First-principles data

formula, space group, case, method, CBM effective mass [m_0]
Ge2NCl, Pmn21, -, PBE, 0.44
InGaAlAs₃, No. 1, -, PBE+D3(BJ), 0.05
Hf₂ZrSnO₈, No. 25, -, PBE, 0.45
MgZnGe₂O₆, No. 146, -, PBEsol, 0.28
kesterite-type MgCu₂SnS₄, -, -, PBEsol, 0.09
Y₂InGaO₆, No. 187, -, r2SCAN, 0.41
In₃GaTeSe₃, No. 8, -, LAK, 0.14
CdSnGe₂O₇, No. 5, -2% [100] uniaxial strain, LAK, 0.28
Be₃ZnSe₄, No. 215, -, PBEsol, 0.41
SnSiO4, Pc, +2% biaxial strain in the (001) plane, TPSS, 0.61
SnBr2, Pnma, on the lattice of SnCl2, LDA, 0.45
In3GaSe4, P3m1, -2% biaxial strain in the (0001) plane, PBE+D3(BJ), 0.10